Crystal & Symmetry & System & Functional & γ$_{surf}$ [J m⁻²] \\
\hline
Zr2Fe3Si & P63/mmc & (10-10) surface & r2SCAN meta-GGA & 2.39 \\
InRh$_2$Si (110) surface & Pnma & - & r2SCAN meta-GGA & 1.32 \\
Bi$_2$AgNi (0001) surface & P$\bar{3}$m1 & spin-unpolarized & r²SCAN+rVV10 & 0.86 \\
Cu6Al5 & Cm & (401) surface & r2SCAN meta-GGA & 1.04 \\
Pd$_2$ScB (11$\bar{2}$1) surface & P6$_2$22 & - & r2SCAN meta-GGA & 1.83 \\
AlCo$_2$Fe$_2$ (0001) surface & R$\bar{3}$m & - & r2SCAN meta-GGA & 2.74 \\
Sc$_4$SiN$_3$ (10$\bar{1}$2) surface & P6$_3$/mmc & - & r2SCAN meta-GGA & 1.86 \\
chalcopyrite copper aluminum disulfide (101) surface & I$\bar{4}$2d & - & r²SCAN+rVV10 & 0.78 \\
SnTi$_3$O (131) surface & Cmcm & - & r2SCAN meta-GGA & 1.44 \\
ScNi2 & Fd-3m & (110) surface, no spin & r2SCAN meta-GGA & 2.12 \\
Sc3Ni3Al & Cmcm & (112) surface, no spin & r2SCAN meta-GGA & 1.69 \\
V$_3$P (120) surface & P4$_2$/n & - & r2SCAN meta-GGA & 2.49 \\
AlCo$_4$Fe$_3$ (100) surface & P4/mmm & - & r2SCAN meta-GGA & 2.65 \\
Ga$_2$Cu$_2$Te$_3$Se (11$\bar{1}$) surface & C2 & - & r²SCAN+rVV10 & 0.50 \\
ZrTaP & Pnma & (001) surface & r²SCAN+rVV10 & 2.47 \\
Co$_3$Ti$_2$Sc (111) surface & P4/mmm & - & r2SCAN meta-GGA & 2.34 \\
orthorhombic distrontium silicide (001) surface & - & - & r2SCAN meta-GGA & 0.58 \\
MnMgLa$_2$O$_6$ (01$\bar{1}$5) surface & R$\bar{3}$ & - & r2SCAN meta-GGA & 1.59 \\
Cu$_3$Ag$_3$P$_2$S$_8$ (011) surface & P1 & - & r2SCAN meta-GGA & 0.23 \\
Fe5Co4Ge & C2/m & (100) surface & r2SCAN meta-GGA & 2.28 \\
Li6O(AsO4)Br & #216 & (331) surface & r2SCAN meta-GGA & 0.67 \\
Pr4CuS3 & I4/mmm & (100) surface & r2SCAN meta-GGA & 0.71 \\
Mn$_3$W$_2$Si (20$\bar{2}$1) surface & P6$_3$/mmc & - & r2SCAN meta-GGA & 2.73 \\
CoMn$_2$Si (100) surface & I$\bar{4}$m2 & - & r2SCAN meta-GGA & 2.15 \\